With r²SCAN, we obtain for a Zn atom (neighbours O at 1.92, 2.00 and 2.08 Å; H at 1.69 Å; nearest metal Ga at 2.99 Å; 1.69 Å from the defect) at an O vacancy holding two H (charge 0; as two H on metals; the missing O was bonded to 1 Ga and 2 Zn; nearest metals Zn at 1.5 Å, Zn at 2.7 Å, Zn at 2.8 Å, Zn at 3.5 Å and Ga at 3.5 Å) in amorphous InGaZnO₄ (remark: such values missed their lab check; a learned potential made the glass; the structure isn't a minimum in HSE06; includes a lasting rearrangement of the glass) a C_Q(⁶⁷Zn) of 19.9 MHz and a quadrupole asymmetry parameter η of 0.57.